First-principles data

Calculations on Ta₂Ru₂SiGe in Pm with r²SCAN+rVV10 yield a volume of 15.0 Å³ per atom.

With LDA, we obtain for TiSnPtS6 in R3 (remark: doubtful: the gap is so narrow that the bands may be inverted) an electron effective mass of 1.05 electron masses.

Calculations on Co₈Pt in I4/mmm (uniaxial [110] strain of -0.5%) with r²SCAN yield a magnetic moment of 1.67 μB per atom.

With PET-OMat-S (machine-learned potential), we obtain for FeMnPtPd₂Ni₃ in Pm (at 6 GPa) a volume of 12.3 Å³ per atom.